the reaction HCOOH* → HCO* + OH* on Ru(0001) precovered with 1.9 (EtCp) per nm² (surface cell area 1.59 nm²) was studied in rev-vdW-DF2 (remark: this method missed its lab check on clean surfaces' barriers; the clean surface's cell may differ in width), where its change in transition-state energy from the clean surface, with both energies relative to the gas equals 0.07 eV.